First-principles data

compound & space group & system & functional & remark & result & measured \\
\hline
monoclinic CuInBr2I2 & P2/m & - & PBE+D3(BJ) & - & heat of formation -0.69 eV/atom & - \\
monoclinic Cd2CrP2O9 & Cc & - & PBE+U & - & a-axis lattice constant 13.65 angstrom; unit-cell parameter b 9.015 angstrom; c 9.092 angstrom; conventional-cell β 131.3 ° & - \\
trigonal gold copper chloride Au2CuCl3 & P-3m1 & - & PBEsol & - & density 8.590 g/cm³; ⟨dNN⟩ 2.592 angstrom; a-axis lattice constant 3.395 angstrom; c 10.92 angstrom; average of the 6 shortest interatomic distances from the Au site 2.800 angstrom & - \\
Mo2Se3Te & P3m1 & +1.5% biaxial strain in the (0001) plane, other dimensions held & PBE+D3(BJ) & - & ⟨dNN⟩ 2.572 angstrom; minimum first-shell distance around Mo 2.538 angstrom; distance from molybdenum to the furthest atom in its first coordination sphere 2.710 angstrom & - \\
TiW & Cmmm & +1.2% shear strain between [010] and [100] & PBEsol & - & softest optical mode frequency at q = 0 (negative if unstable) 153.5 1/cm & - \\
TaMoN2 & P-6m2 & - & PW91 & - & density of states N(E) averaged over approximately EF ± 0.2 eV 0.465 states/eV per atom; average band velocity magnitude at EF 4.682 10⁵ m/s & - \\
tetragonal titanium chromium nitride TiCrN2 & P4/mmm & lattice fixed to that of TiMoN2 & revTPSS & - & calculated electronic band gap 0.00 eV & - \\
KHfPBr2 & P-6m2 & - & PW91 & without LO-TO splitting & ω_max(Γ) 310 1/cm & - \\
Ca2CdZnSe4 & P4/mmm & - & PBE & - & elastic tensor component C44 22.31 GPa; ν (Hill average) 0.273; vL (polycrystal) 4.296 km s⁻¹; transverse wave speed cT in a polycrystalline solid 2.400 km s⁻¹; elastic Debye temperature θD 274.3 K & - \\
tetragonal copper gallium oxide CuGaO2 & I4mm & pressurized to 8 GPa & r2SCAN+D3(BJ) & - & relative volume change -10.07 % & - \\
rhombohedral indium gallium sulfide InGaS3 & R32 & +1.6% (0001) biaxial strain & PBEsol & - & a-axis lattice constant 6.466 angstrom; c 16.82 angstrom; density 4.593 g/cm³; ⟨dNN⟩ 2.494 angstrom; minimum first-shell distance around Ga 2.443 angstrom; distance from gallium to the furthest atom in its first coordination sphere 2.541 angstrom & - \\
orthorhombic copper cadmium zinc oxide CuCdZnO3 & Imm2 & - & PBE & - & heat of formation -0.91 eV/atom & - \\
1T-CrSe2 & - & - & rVV10 & - & density of states N(E) averaged over approximately EF ± 0.2 eV 0.595 states/eV per atom; average band velocity magnitude at EF 3.676 10⁵ m/s; spin polarization near the Fermi level 66.86 %; largest atomic spin magnetic moment 2.417 Bohr magnetons & - \\
TiZrO4 & R-3m & - & r2SCAN & - & a-axis lattice constant 3.532 angstrom; c 33.77 angstrom; density 5.544 g/cm³; ⟨dNN⟩ 2.080 angstrom; minimum first-shell distance around O 1.965 angstrom; distance from oxygen to the furthest atom in its first coordination sphere 2.549 angstrom & TiZrO4 (orthorhombic, Pbcn): density = 5.15 g/cm³ (theoretical density from unit cell) \\
MgHfO3 & R3c & - & PBE & - & heat of formation -3.22 eV/atom & - \\
Ge3Si5 & Cm & - & PBE & - & volume 21.6 Å^3/atom & - \\
tetragonal KIn2CP & P4mm & -1.5% (110) biaxial strain & PBE & - & calculated electronic band gap 0.00 eV & - \\
orthorhombic palladium platinum sulfide PdPt2S3 & Cmc21 & - & PBE & - & volume 18.4 Å^3/atom & - \\
trigonal yttrium indium aluminum nitride YInAlN3 & P3m1 & -3% (0001) biaxial strain & PBEsol+SOC & - & calculated electronic band gap 1.21 eV & - \\
rhombohedral lead tin phosphide PbSnP2 & R3m & - & PBE0 & - & calculated electronic band gap 1.51 eV & - \\
orthorhombic cobalt titanium vanadium oxide CoTiVO4 & Imma & - & PBE+U & - & heat of formation -2.52 eV/atom & - \\
tetragonal barium titanium ruthenium oxide Ba2TiRuO6 & P4/mmm & - & r2SCAN & - & density of states N(E) averaged over approximately EF ± 0.2 eV 0.144 states/eV per atom; spin polarization near the Fermi level -83.59 % & - \\
tetragonal cobalt hafnium silicide Co2HfSi2 & I4/mmm & - & PBEsol & - & heat of formation -0.84 eV/atom & - \\
tetragonal Li2PbNP & P4/mmm & lattice fixed to that of Li2PbNAs & PBE & - & elastic tensor component C33 115.1 GPa; elastic tensor component C44 21.68 GPa & - \\
monoclinic tantalum niobium oxide TaNbO5 & Pm & uniaxially strained by +2% along [001] & LDA & doubtful & calculated smallest valence-to-conduction band gap at the same k-point 2.789 eV & - \\
rhombohedral PtCo3SiS2 & R-3m & - & PBEsol & - & density of states N(E) averaged over approximately EF ± 0.2 eV 0.807 states/eV per atom; spin polarization near the Fermi level 1.14 %; largest atomic spin magnetic moment 0.689 Bohr magnetons & - \\
orthorhombic ordered GaTe0.5S0.5 & Fmmm & pressurized to 4 GPa & PBEsol & - & a-axis lattice constant 6.334 angstrom; unit-cell parameter b 10.25 angstrom; c 10.45 angstrom; density 5.853 g/cm³; ⟨dNN⟩ 2.588 angstrom; mean first-shell distance ⟨R⟩ for the Ga site 2.829 angstrom & - \\
lead tin oxide PbSnO2 & - & 2D slab & PBEsol & doubtful & VBM depth below vacuum 5.00 eV & - \\
monoclinic cadmium manganese telluride CdMnTe2 & Pm & - & PBE+U & - & largest atomic spin magnetic moment 4.565 Bohr magnetons & - \\
Ca2ScTaO6 & I4/m & - & r2SCAN & doubtful & conduction-band effective mass 0.90 m_e & - \\
AgPd6AuSn4 & C2/m & - & PET-OMAD-S (machine-learned potential) & - & bulk elastic modulus 137 GPa & - \\
Sc2O2Se & I4/mmm & - & PBE & - & heat of formation -2.87 eV/atom & - \\